First-principles data

When a single Mo adatom on Cu(111) with Bi in a quarter of its top layer is calculated with RPBE (remark: the same calculation in r2SCAN+rVV10 missed its lab check on metal adatoms; the adatom is metastable, as it's lower once it enters or rearranges the surface; functionals disagree on its spin; the added element's arrangement is assumed), the E<sub>ad</sub>, free-atom reference (negative for exothermic adsorption) is -2.198 eV.

We ran r2SCAN+rVV10 on a single Ru adatom on Ru(0001) with In in a quarter of its top layer (remark: this method missed its lab check on metal adatoms; the slab's magnetism may be an artefact; the added element's arrangement is assumed) and found that its E<sub>ad</sub>, free-atom reference (negative for exothermic adsorption) is -5.018 eV.

We ran DFT-PBEsol on a single Ru adatom on Mo(110) with 0.25 ML Cr substituted into the top layer (remark: the same calculation in r2SCAN+rVV10 missed its lab check on metal adatoms; the added element's arrangement is assumed) and found that its E<sub>ad</sub>, free-atom reference (negative for exothermic adsorption) is -7.469 eV.

When a single Cu adatom on one layer of pseudomorphic Mo on Ta(110) is calculated with DFT-PBEsol (remark: the same calculation in r2SCAN+rVV10 missed its lab check on metal adatoms; the added element's arrangement is assumed), the E<sub>ad</sub>, free-atom reference (negative for exothermic adsorption) is -3.596 eV.

When an isolated Mo atom adsorbed on Rh(111) covered by two pseudomorphic Ru overlayers is calculated with r2SCAN+rVV10 (remark: this method missed its lab check on metal adatoms; the slab's magnetism may be an artefact; the added element's arrangement is assumed), the E<sub>ad</sub>, free-atom reference (negative for exothermic adsorption) is -4.822 eV.

When a single tungsten adatom on tungsten (110) with tin on a quarter of the top-layer lattice sites is calculated with RPBE (remark: the same calculation in r2SCAN+rVV10 missed its lab check on metal adatoms; the added element's arrangement is assumed), the E<sub>ad</sub>, free-atom reference (negative for exothermic adsorption) is -5.482 eV.